Simulation summary

With DFT-r2SCAN, we obtain for Cr-doped Σ11 (113)[1-10] symmetric tilt grain boundary in fcc Ir (segregation site: most compressed Ir, boundary area per solute atom = 0.86 nm²) (remark: this method missed its lab check) a segregation energy relative to a substitutional site in bulk Ir (negative = favorable segregation) of 0.00 eV. With DFT-PBEsol, we obtain for Zn at the coherent interface of Ir(111) with Ru(0001) (one solute atom per 0.77 nm², matched at 1:1 surface cells, rotated by 0°, Ru strained by 0.5% and 0.5%) (remark: not checked against measurements; an idealized interface, with no sites tried inside the Ru) an E_seg,min (from a bulk Ir substitutional site, negative if bound) of -0.01 eV. Calculations on Ag segregant at the coincidence interface between Ir(111) and β-Si₃N₄(0001) (preferred interstitial site, one solute in every 1.60 nm², 25:3 surface cells coincident, 30° twist, Si₃N₄ lattice strained by 3.2% and 3.2%) with DFT-r2SCAN (remark: not checked against measurements; an idealized interface, with no sites tried inside the Si3N4) yield a segregation energy relative to a substitutional site in bulk Ir (negative = favorable segregation) of -1.05 eV.